Computed values

formula & symmetry & case & method & remark & result \\
\hline
DyAgSn & P6_3mc, hexagonal & (10-10) slab, t_film = 4.1 Å & PBEsol & - & spin polarization ratio near the Fermi energy -70.36 %; maximum spin magnetic moment on a single atom 4.509 μ_B \\
Ag2MnAlS4 & I-4, tetragonal & neutral Ag vacancy defect (Vac_Ag) (site 1 of 2), 32-atom supercell & MS-PBEl & - & spin polarization ratio near the Fermi energy 90.11 %; total spin moment m_s of the cell 15 μ_B; maximum spin magnetic moment on a single atom 4.068 μ_B \\
Co2Cu2Al & R-3m, rhombohedral & Pb substituting for Al (Pb_Al), substitution level 1/7 & r2SCAN & - & spin polarization ratio near the Fermi energy -49.31 %; maximum spin magnetic moment on a single atom 1.648 μ_B \\
FeRhCoGa & F-43m & (110) surface, 4.1 Å film & r2SCAN & doubtful & spin polarization ratio near the Fermi energy -26.70 % \\
cubic Laves phase LaRh2 & - & Fe substituting for Rh (Fe_Rh), substitution level 1/16 & HSE06 & - & spin polarization ratio near the Fermi energy -4.96 %; total spin moment m_s of the cell 3.654 μ_B; maximum spin magnetic moment on a single atom 3.492 μ_B \\
epsilon-titanium(II) oxide & - & Fe substituting for Ti (Fe_Ti) (6-fold site), substitution level 1/18 & SOGGA11 & - & spin polarization ratio near the Fermi energy -1.33 %; total spin moment m_s of the cell 4.505 μ_B; maximum spin magnetic moment on a single atom 3.255 μ_B \\
MgMnHfSe4 & Imma, orthorhombic & neutral Mn vacancy defect (Vac_Mn), 28-atom supercell & PBEsol & - & spin polarization ratio near the Fermi energy 19.77 %; total spin moment m_s of the cell 5.023 μ_B; maximum spin magnetic moment on a single atom 4.162 μ_B \\
NiAs-type titanium(II) selenide & - & Cr substituting for Ti (Cr_Ti), substitution level 1/18 & r2SCAN+rVV10 & - & spin polarization ratio near the Fermi energy 2.48 %; total spin moment m_s of the cell 1.012 μ_B; maximum spin magnetic moment on a single atom 3.744 μ_B \\
NaCrF6 & Fm-3m, cubic & - & r2SCAN+rVV10 & - & spin polarization ratio near the Fermi energy 100 %; maximum spin magnetic moment on a single atom 0.981 μ_B \\
LaNiO2 & P4/mmm & K substituting for La, 1 in 8 & r2SCAN & doubtful & spin polarization ratio near the Fermi energy 14.00 % \\
DyNi2P2 & I4/mmm, tetragonal & - & PBEsol & - & spin polarization ratio near the Fermi energy -73.89 %; maximum spin magnetic moment on a single atom 4.714 μ_B \\
YbCoIn5 & P4/mmm, tetragonal & neutral Co interstitial (Co_i), 28-atom supercell & PBEsol & - & spin polarization ratio near the Fermi energy -3.12 %; maximum spin magnetic moment on a single atom 0.670 μ_B \\